{"compound": "neptunite (KNa2LiFe2Ti2Si8O24)", "method": "r²SCAN+U", "EFG tensor eigenvalue V_zz for K [×10²¹ V/m²]": -1.08, "K quadrupolar asymmetry parameter η_Q": 0.95, "absolute value of the nuclear quadrupole coupling constant of potassium [MHz]": 1.57, "max. NQR freq. (K) [MHz]": 0.898, "EFG tensor eigenvalue V_zz for Li [×10²¹ V/m²]": 0.073, "Li quadrupolar asymmetry parameter η_Q": 0.06}
{"compound": "Pu3PN3", "space_group": "#148", "method": "r2SCAN", "cell volume per atom [A^3/atom]": 18.3}
{"compound": "K2Cr2HAsO10", "space_group": "#145", "method": "r2SCAN", "distance between the nearest hydrogen and oxygen atoms [Å]": 1.02, "distance between the nearest chromium and oxygen atoms [Å]": 1.60, "distance between the nearest arsenic and oxygen atoms [Å]": 1.63, "distance between the nearest potassium and oxygen atoms [Å]": 2.70}
{"compound": "Na2SrNpO4", "space_group": "#10", "method": "r2SCAN", "saturation magnetisation μ_0M_s [T]": 0.29}
{"compound": "WMo3Se4S4", "space_group": "P3m1", "method": "r²SCAN+rVV10", "calculated bandgap [eV]": 0.61}
{"compound": "BaYNiTe3", "space_group": "#12", "method": "r²SCAN+rVV10", "largest sphere-integrated spin magnetic moment [Bohr magnetons]": 0.83}
{"compound": "Mg5NiCu4", "space_group": "P4/mmm", "method": "r2SCAN", "mean atoms-in-molecules (AIM) charge on Mg [e]": 1.55, "mean atoms-in-molecules (AIM) charge on Ni [e]": -1.69, "mean atoms-in-molecules (AIM) charge on Cu [e]": -1.52}
{"compound": "LaTi2Co2", "space_group": "#139", "method": "r2SCAN", "interband ε_2 at 3 eV": 18, "interband ε_2 at 5 eV": 9.6}